DFT results

At the r2SCAN+U level, yttrium iron ruthenium oxide (Y2FeRuO7) (Imma) shows an occupation n_4d per Y atom of 1.1, a centre of gravity of the occupied Y 4d states with respect to the Fermi energy of -4.16 eV, an occupation n_3d per Fe atom of 5.6, a centre of gravity of the occupied Fe 3d states with respect to the Fermi energy of -6.45 eV, an occupation n_4d per Ru atom of 5.5 and a centre of gravity of the occupied Ru 4d states with respect to the Fermi energy of -4.87 eV.

According to r2SCAN, the La-Pt-Au-In compound LaPtAuIn2 (P4/nmm) has an occupation n_5d per Au atom of 9.6, a centre of gravity of the occupied Au 5d states with respect to the Fermi energy of -4.68 eV, an occupation n_5s per In atom of 1.2, a centre of gravity of the occupied In 5s states with respect to the Fermi energy of -5.86 eV, an occupation n_5p per In atom of 2.2 and a centre of gravity of the occupied In 5p states with respect to the Fermi energy of -2.86 eV.

According to r2SCAN, La2Ni4PtGe3 (P-4m2) has an occupation n_5d per Pt atom of 9.0, a centre of gravity of the occupied Pt 5d states with respect to the Fermi energy of -3.45 eV, an occupation n_4s per Ge atom of 1.4, a centre of gravity of the occupied Ge 4s states with respect to the Fermi energy of -9.02 eV, an occupation n_4p per Ge atom of 3.1 and a centre of gravity of the occupied Ge 4p states with respect to the Fermi energy of -3.27 eV.

At the r2SCAN+U+rVV10 level, silver nickel bromide (Ag2NiBr6) (P21/c) shows an occupation n_4d per Ag atom of 9.6, a centre of gravity of the occupied Ag 4d states with respect to the Fermi energy of -3.51 eV, an occupation n_3d per Ni atom of 8.3, a centre of gravity of the occupied Ni 3d states with respect to the Fermi energy of -3.81 eV, an occupation n_4p per Br atom of 5.4 and a centre of gravity of the occupied Br 4p states with respect to the Fermi energy of -2.32 eV.

According to r2SCAN, calcium gold zinc germanide (CaAuZnGe2) (I-4m2) has an occupation n_5d per Au atom of 9.7, a centre of gravity of the occupied Au 5d states with respect to the Fermi energy of -5.43 eV, an occupation n_3d per Zn atom of 10, a centre of gravity of the occupied Zn 3d states with respect to the Fermi energy of -7.94 eV, an occupation n_4s per Ge atom of 1.6 and a centre of gravity of the occupied Ge 4s states with respect to the Fermi energy of -9.21 eV.

According to r2SCAN, the Hf-Mn-Al compound Hf2MnAl3 (R-3m) has an occupation n_5d per Hf atom of 3.1, a centre of gravity of the occupied Hf 5d states with respect to the Fermi energy of -1.80 eV, an occupation n_3d per Mn atom of 5.7, a centre of gravity of the occupied Mn 3d states with respect to the Fermi energy of -2.62 eV, an occupation n_3p per Al atom of 2.4 and a centre of gravity of the occupied Al 3p states with respect to the Fermi energy of -3.40 eV.

According to r2SCAN, the Cr-Pd-Pt compound CrPd2Pt (P4/mmm) has an occupation n_3d per Cr atom of 4.8, a centre of gravity of the occupied Cr 3d states with respect to the Fermi energy of -2.00 eV, an occupation n_4d per Pd atom of 9.3, a centre of gravity of the occupied Pd 4d states with respect to the Fermi energy of -2.97 eV, an occupation n_5d per Pt atom of 9.0 and a centre of gravity of the occupied Pt 5d states with respect to the Fermi energy of -3.24 eV.

At the r2SCAN+rVV10 level, C16H28N2NiO8 (P-1) shows an occupation n_2p per N atom of 3.4, a nitrogen 2p band centre (filled states only, valence band top at zero) of -5.55 eV, an occupation n_1s per H atom of 0.7, a hydrogen 1s band centre (filled states only, valence band top at zero) of -6.12 eV, an occupation n_3d per Ni atom of 8.3 and a nickel 3d band centre (filled states only, valence band top at zero) of -2.08 eV.

According to r2SCAN+rVV10, rubidium niobium bromide (Rb2Nb3Br9) (C2/m) has an occupation n_4p per Rb atom of 6.0, a rubidium 4p band centre (filled states only, valence band top at zero) of -10.82 eV, an occupation n_4d per Nb atom of 4.0, a niobium 4d band centre (filled states only, valence band top at zero) of -2.74 eV, an occupation n_4p per Br atom of 5.4 and a bromine 4p band centre (filled states only, valence band top at zero) of -3.45 eV.

According to r2SCAN, Cs2CrUO6(IO3)2 (P21/c) has an occupation n_5p per Cs atom of 6.0, a cesium 5p band centre (filled states only, valence band top at zero) of -5.79 eV, an occupation n_3d per Cr atom of 3.9, a chromium 3d band centre (filled states only, valence band top at zero) of -3.80 eV, an occupation n_6d per U atom of 1.7 and a uranium 6d band centre (filled states only, valence band top at zero) of -3.50 eV.

According to r2SCAN+U, sodium iron fluoride (Na6FeF8) (Immm) has an occupation n_3d per Fe atom of 6.2, an iron 3d band centre (filled states only, valence band top at zero) of -3.39 eV, an occupation n_2p per F atom of 5.8 and a fluorine 2p band centre (filled states only, valence band top at zero) of -4.81 eV.

At the r2SCAN level, Y4AsSe3 (Cmmm) shows an occupation n_4d per Y atom of 2.1, an occupation n_4s per As atom of 1.5, a centre of gravity of the occupied As 4s states with respect to the Fermi energy of -11.77 eV, an occupation n_4p per As atom of 3.9, a centre of gravity of the occupied As 4p states with respect to the Fermi energy of -3.62 eV and an occupation n_4p per Se atom of 4.6.